## Y2Mg17 [R-3m]
r2SCAN results
interband ε2 (0.5 eV): 130
interband ε2 (0.75 eV): 74
interband ε2 (1 eV): 55
interband ε2 (1.25 eV): 43
interband ε2 (1.5 eV): 41
interband ε2 (2 eV): 23